First-principles data

| crystal | space group | functional | remark | result |
|---|---|---|---|---|
| Mn3Ir | Pm-3n, no. 223 | hybrid DFT (HSE06) | not the ground state; without LO-TO splitting | highest zone-center phonon frequency 359 cm⁻¹ |
| HfZrCN | P-6m2, no. 187 | DFT (r2SCAN) | - | density 9.952 g/cm³; mean distance to the nearest neighbour 2.281 Å; lattice constant a 3.213 Å; lattice constant c 11.04 Å; mean distance from the Zr site to its 6 nearest neighbours 2.318 Å |
| TiAl2Si | I-4m2, no. 119 | DFT-PBEsol | - | elastic Debye temperature 690.7 K |
| InScTi2Ag2 | I4mm, no. 107 | DFT (r2SCAN) | - | volume 19 Å³ per atom |